the aqueous cleavage of the B-O bond of B(OH)2-OSi(OH)3 (a cluster model of borosilicate glass) by water (helped by NH3), 3 further explicit waters, etchant at 1 mol/L, associative path by LC-ωPBE-D3(BJ)/SMD//B3LYP-D4 (remark: this method missed its lab check) => ΔG(separated reactants → reactant complex) at 25 °C 9.6 kJ/mol, relative Gibbs energy of TS1 (B-O bond forming and H transfer, 25 °C, separated reactants taken as zero) 43.3 kJ/mol, free energy ΔG of the reaction intermediate referenced to infinitely separated reactants (adduct, 25 °C) 0.9 kJ/mol, Gibbs free energy change ΔG on going from the separated reactants to the second TS (B–O scission) at 25 °C 40.4 kJ/mol, relative free energy of the product complex (PC) at 25 °C, with the sum of the isolated reactants set to zero 13.8 kJ/mol
Ge–N bond cleavage in Ge(OH)3-NHGe(OH)3 (a cluster model of an oxidized germanium nitride surface) by HCl in aqueous solution, 3 further explicit waters, etchant at 1 mol/L, its parts already together, associative path by r2SCAN-D4/SMD//B3LYP-D4 (remark: this method missed its lab check) => ΔG(separated reactants → reactant complex) at 25 °C -14.5 kJ/mol, Gibbs free energy of the first transition state (Ge-Cl bond formation) relative to the separated reactants at 25 °C 1.6 kJ/mol, free energy ΔG of the reaction intermediate referenced to infinitely separated reactants (adduct, 25 °C) -24.9 kJ/mol, Gibbs free energy change ΔG on going from the separated reactants to the second TS (Ge–N scission) at 25 °C 4.1 kJ/mol, relative free energy of the product complex (PC) at 25 °C, with the sum of the isolated reactants set to zero -19.6 kJ/mol
the aqueous cleavage of the Si-Si bond of Si(OH)3-SiH3 (a cluster model of silicon) by water, 1 further explicit water, in pure water, associative path by PBE0-D3(BJ)/SMD//B3LYP-D4 (remark: this method missed its lab check) => ΔG(separated reactants → reactant complex) at 25 °C 7.8 kJ/mol, ΔG for forming the first intermediate, an adduct, from the separate reactants at 25 °C 67.8 kJ/mol, ΔG‡ measured from the separated reactants at 25 °C (TS2: Si–Si scission and H transfer) 113.2 kJ/mol, G(INT2) − G(separated reactants) at 25 °C (bond broken, new group on the center) 97.5 kJ/mol, ΔG(TS3, 2 H transfers) vs. separated reactants at 25 °C 100.8 kJ/mol, relative free energy of the product complex (PC) at 25 °C, with the sum of the isolated reactants set to zero -81.1 kJ/mol
aqueous cleavage of the Si-O bond of Si(C3H7)(OH)2-OSiH3 (a cluster model of a low-k film or a silane's monolayer) by water, 3 further explicit waters, in pure water, associative path by PBE0-D3(BJ)/SMD//B3LYP-D4 (remark: this method missed its lab check) => ΔG(separated reactants → reactant complex) at 25 °C 9.5 kJ/mol, free energy ΔG of the reaction intermediate referenced to infinitely separated reactants (adduct, 25 °C) 104.2 kJ/mol, free energy of the second transition state (Si–O bond breaking and 2 hydrogen transfers) with respect to the isolated reactants at 25 °C 109.9 kJ/mol, relative free energy of the product complex (PC) at 25 °C, with the sum of the isolated reactants set to zero 19.7 kJ/mol
the aqueous cleavage of the Si-O bond of Si(OH)3-OH by two HF, 3 further explicit waters, etchant at 1 mol/L, its parts already together, associative path by r2SCAN-D4/SMD//B3LYP-D4 (remark: this method missed its lab check) => ΔG(separated reactants → reactant complex) at 25 °C 15.5 kJ/mol, relative Gibbs energy of TS1 (Si-F bond forming and H transfer, 25 °C, separated reactants taken as zero) 49.5 kJ/mol, ΔG for forming the first intermediate, an adduct, from the separate reactants at 25 °C 22.9 kJ/mol, Gibbs free energy change from the isolated reactants to the second transition state (involving 3 H transfers) at 25 °C 25.8 kJ/mol, ΔG(IM2) relative to isolated reactants (adduct, T = 25 °C) 18.7 kJ/mol, Gibbs free energy of TS3 (Si-O bond cleavage) relative to the separated reactants at 25 °C 23.5 kJ/mol
F⁻ attack on a Si(OH)F2-OSiH3 cluster representing SiO2 with Si–O bond rupture in aqueous medium, 6 further explicit waters, etchant at 1 mol/L, associative path by ωB97M-V/SMD//B3LYP-D4 (remark: this method missed its lab check) => ΔG(separated reactants → reactant complex) at 25 °C 6.6 kJ/mol, ΔG for forming the first intermediate, an adduct, from the separate reactants at 25 °C -18.2 kJ/mol, Gibbs free energy of TS2 (Si–O bond formation) relative to the separated reactants at 25 °C 6.3 kJ/mol, ΔG(IM2) relative to isolated reactants (adduct, T = 25 °C) -4.7 kJ/mol, Gibbs energy of the third reaction intermediate (adduct) minus the summed Gibbs energies of the individual reactants at 25 °C 33.4 kJ/mol, ΔG_IM4 relative to the sum of the isolated reactants (adduct, T = 25 °C) 14.4 kJ/mol
the aqueous cleavage of the Ge-Si bond of Ge(OSiH3)3-SiH3 (a cluster model of SiGe under its native oxide) by OH⁻, 3 further explicit waters, etchant at 1 mol/L, associative path by ωB97M-V/SMD//B3LYP-D4 (remark: this method missed its lab check) => ΔG(separated reactants → reactant complex) at 25 °C 37.0 kJ/mol, ΔG for forming the first intermediate, an adduct, from the separate reactants at 25 °C -14.0 kJ/mol, Gibbs free energy change ΔG on going from the separated reactants to the second TS (Ge–Si scission) at 25 °C 92.7 kJ/mol, G(INT2) − G(separated reactants) at 25 °C (bond broken, new group on the center) 89.2 kJ/mol, Gibbs free energy of TS3 (H transfer) relative to the separated reactants at 25 °C 89.3 kJ/mol, relative free energy of the product complex (PC) at 25 °C, with the sum of the isolated reactants set to zero -54.2 kJ/mol
the aqueous cleavage of the Zn-O bond of Zn(OH)(H2O)2-OSn(OH)3 (a cluster model of an oxide of In, Ga, Zn or Sn, such as IGZO or ITO) by HCl, 3 further explicit waters, etchant at 1 mol/L, its parts already together, a path on which the metal first binds the new group by ωB97M-V/SMD//B3LYP-D4 (remark: this method missed its lab check; includes the metal's uptake of water; the metal may hold too few waters; forms with a further bridge, which can be much lower, were left out) => ΔG(separated reactants → reactant complex) at 25 °C -125.4 kJ/mol, Gibbs free energy of the first transition state (Zn-Cl bond formation) relative to the separated reactants at 25 °C -114.3 kJ/mol, Gibbs free energy change from the separated reactants to the bond-intact intermediate bearing a new non-water ligand on the metal center at 25 °C -147.2 kJ/mol, Gibbs free energy change ΔG on going from the separated reactants to the second TS (Zn–O scission) at 25 °C -126.0 kJ/mol, relative free energy of the product complex (PC) at 25 °C, with the sum of the isolated reactants set to zero -141.5 kJ/mol
the aqueous cleavage of the Zr-O bond of Zr(OH)3-OZr(OH)3 (a cluster model of ZrO2) by NH2OH (by its O), 3 further explicit waters, etchant at 1 mol/L, direct path with no adduct by ωB97M-V/SMD//B3LYP-D4 (remark: this method missed its lab check; includes the metal's uptake of water; the metal may hold too few waters; forms with a further bridge, which can be much lower, were left out) => ΔG(separated reactants → reactant complex) at 25 °C -82.3 kJ/mol, Gibbs energy of the transition state relative to the separated reactants (Zr-O forms and Zr-O breaks, 25 °C) -31.3 kJ/mol, relative free energy of the product complex (PC) at 25 °C, with the sum of the isolated reactants set to zero -44.6 kJ/mol
H3O⁺-assisted Si–O bond scission of Si(OH)3-OH by aqueous H3PO4, 3 further explicit waters, etchant at 1 mol/L, its parts already together, associative path by ωB97M-V/SMD//B3LYP-D4 (remark: this method missed its lab check) => ΔG(separated reactants → reactant complex) at 25 °C 16.2 kJ/mol, free energy ΔG of the reaction intermediate referenced to infinitely separated reactants (adduct, 25 °C) 43.4 kJ/mol, Gibbs free energy change ΔG on going from the separated reactants to the second TS (Si–O scission) at 25 °C 48.1 kJ/mol, relative free energy of the product complex (PC) at 25 °C, with the sum of the isolated reactants set to zero 15.3 kJ/mol
aqueous reaction between the HF2⁻ anion and Si(OH)3-Cl that breaks the Si–Cl bond, 3 further explicit waters, etchant at 1 mol/L, associative path by ωB97M-V/SMD//B3LYP-D4 (remark: this method missed its lab check) => ΔG(separated reactants → reactant complex) at 25 °C 4.9 kJ/mol, relative Gibbs energy of TS1 (Si-F bond forming and H transfer, 25 °C, separated reactants taken as zero) 25.4 kJ/mol, free energy ΔG of the reaction intermediate referenced to infinitely separated reactants (adduct, 25 °C) -5.1 kJ/mol, Gibbs free energy change ΔG on going from the separated reactants to the second TS (Si–Cl scission) at 25 °C -2.0 kJ/mol, relative free energy of the product complex (PC) at 25 °C, with the sum of the isolated reactants set to zero -62.8 kJ/mol
aqueous cleavage of the Si-O bond of Si(OH)3-OCH3 (a cluster model of deposited SiO2) by HF with H3O⁺, 3 further explicit waters, etchant at 1 mol/L, its parts already together, associative path by r2SCAN-D4/SMD//B3LYP-D4 (remark: this method missed its lab check) => ΔG(separated reactants → reactant complex) at 25 °C 18.1 kJ/mol, free energy of TS1 with respect to the isolated reactants at 25 °C (Si–F formation with 3 H transfers) 50.8 kJ/mol, free energy ΔG of the reaction intermediate referenced to infinitely separated reactants (adduct, 25 °C) 11.0 kJ/mol, Gibbs free energy change ΔG on going from the separated reactants to the second TS (Si–O scission) at 25 °C 18.1 kJ/mol, relative free energy of the product complex (PC) at 25 °C, with the sum of the isolated reactants set to zero -15.6 kJ/mol